Calculated properties

Task: estimate the B3LYP-D4/C-PCM result for the second intermediate in the aqueous cleavage of the Ge-Ge bond of Ge(GeH3)(OH)2-GeH3 (a cluster model of germanium) by HF2⁻ (3 further explicit waters, etchant at 1 mol/L, associative path; at this point: with the bond broken and a new group on the center).
Answer: Ge-Ge distance (bond to the leaving group) 4.086 Å, Ge-F distance (new bond) 1.792 Å and angle between the new bond and the bond to the leaving group 147 degrees

Task: estimate the B3LYP-D4/C-PCM result for the third transition state in the aqueous cleavage of the Ge-Ge bond of Ge(GeH3)2F-GeH3 (a cluster model of germanium) by OH⁻ (3 further explicit waters, etchant at 1 mol/L, associative path; at this point: H transfer).
Answer: Ge-Ge distance (bond to the leaving group) 4.140 Å and magnitude of the imaginary frequency 1376 cm-1